[r2SCAN ΔSCF on r2SCAN+rVV10 geometries] bare CoSi2(111) slab whose topmost trilayer is Si–Co–Si, I atom (bonded to Co and Si of the surface) of reacted TiI4 (split into I3Ti (on Co and Si) and I (on Co and Si)), areal coverage of 0.91 per square nanometer (remark: its lab check passed, but had no case like this; other products may be lower): E_B(I 3d5/2) (E_F = 0, calibrated to one experimental line) = 619.47 eV
[HSE06 ΔSCF on r2SCAN+rVV10 geometries] clean Ge(100)-p(2×2) with buckled dimers, I atom (bonded to Ge of the surface) of reacted HI (split into I (on Ge) and H (on Ge)), areal coverage of 0.78 per square nanometer (remark: its lab check passed, but had no case like this; other products may be lower): I 3d5/2 core ionization energy (relative to the vacuum level of the surface with no adsorbate, calibrated using one experimental peak) = 623.94 eV
[RPBE ΔSCF on r2SCAN+rVV10 geometries] Ir(111)-(2×2) with 0.25 ML of O in fcc sites, I atom (bonded to Ti) of intact adsorbed TiI4, areal coverage of 0.98 per square nanometer (remark: its lab check passed, but had no case like this; at best metastable, as a reacted form is lower; a bond of the surface opens): E_B(I 3d5/2) (E_F = 0, calibrated to one experimental line) = 618.50 eV